Simulation summary

crystal & system & theory & remark & solution energy (taking up monoclinic ZrO2 and giving off monoclinic HfO2) [eV per Zr] \\
\hline
a free-standing (001) film of 6 cation layers cut from polar orthorhombic (Pca21) HfO2 & polar axis c, 1×2 cell, with 2 × (OH⁻ added on the positive face and H⁺ added on the negative face), doped with 1 Zr for Hf per 52 Å² cell, dopants in the outermost cation layer at the polarization's negative face & r²SCAN+rVV10 & not checked against measurements & -0.162 \\